Compound & Space group & System & Functional & Calculated E$_{gap}$ [eV] & experiment \\
\hline
trigonal BaGaGeH & #156 & - & HSE06 hybrid DFT & 0.95 & - \\
rhombohedral TlOCl & #166 & - & HSE06 hybrid DFT & 1.90 & - \\
PuNi & Cmcm & - & r2SCAN meta-GGA & 0.00 & - \\
rhombohedral KIO$_{3}$ & - & - & r2SCAN meta-GGA & 2.96 & KIO3 (P1): optical gap 4.02 eV (single crystal, 298 K, optical absorption edge) \\
rhombohedral Sr$_{3}$O(OH)$_{4}$ & #166 & - & HSE06 hybrid DFT & 5.02 & - \\
monoclinic MgSiI$_{4}$ & #13 & - & HSE06 hybrid DFT & 2.84 & - \\
orthorhombic LuCu$_{2}$ScO$_{4}$ & #58 & spin-unpolarized & r2SCAN meta-GGA & 2.76 & - \\
monoclinic PdSeO$_{4}$ & #15 & - & r2SCAN meta-GGA & 1.68 & - \\